DFT-r2SCAN gives Hf₃B₄As (P6̄m2) a computed band gap of 0.00 eV.
r2SCAN+rVV10 gives RbNaPtC₂ (P2₁/m) a computed band gap of 0.84 eV.
DFT-PBEsol predicts that Ca3Zn5Ge (Ima2) has a computed band gap of 0.00 eV.
DFT-r2SCAN gives Rb2NaFe3O6 (I212121) a computed band gap of 2.41 eV.
DD-r2SCANH with spin-orbit coupling predicts that Lu2TeO6 (P21212) has a computed band gap of 6.44 eV.
DFT-r2SCAN predicts that Ba₂RuP (P4/nmm) has a computed band gap of 0.00 eV.
DFT-HSE06 predicts that Bi₂IrI₃ (C2/m) has a computed band gap of 0.47 eV.
DFT-HSE06 gives UO2Cl2 (I4/mmm) a computed band gap of 2.92 eV.
r2SCAN+rVV10 predicts that CsCu₄Sb₂ (Cmmm) has a computed band gap of 0.00 eV.
DFT-PBE predicts that AlB2-type ScZn₂ has a computed band gap of 0.00 eV.
DFT-r2SCAN predicts that LiScBe₂Si₂ (P3̄m1) has a computed band gap of 0.00 eV.
DFT-HSE06 predicts that RbSr2Nb3O10 (P4/mmm) has a computed band gap of 2.99 eV.
DFT-HSE06 gives PbPtF₆ (R3̄m) a computed band gap of 4.00 eV.
HSEsol predicts that Tl₂TeI₂Br₄ (I4/m) has a computed band gap of 2.29 eV.
HSE06+D3 predicts that TlCl (Cmcm) has a computed band gap of 3.08 eV. When TlCl (cubic, Pm-3m) is measured, the band gap is 3.2 eV.
DFT-r2SCAN predicts that Sc₂Pt₃Sn₃ (P6₃/mcm) has a computed band gap of 0.00 eV.